First-principles data

Compound & Case & Method & Al 3p character of the excess-electron orbital in the relaxed anion [%] & Al 3s character of the excess-electron orbital in the relaxed anion [%] & Cl 3p character of the excess-electron orbital in the relaxed anion [%] & C 2p character of the excess-electron orbital in the relaxed anion [%] & Excess-electron orbital weight outside the occupied free-atom shells (relaxed anion) [%] & r.m.s. radius of the attached electron's orbital in the geometry-optimised anion [angstrom] \\
\hline
gaseous Al(CH2SiMe3)Cl2 & name: dichloro(trimethylsilylmethyl)aluminium & ωB97M-V//ωB97X-D3(BJ) & 42 & 27 & 12 & 6 & 7 & 2.2 \\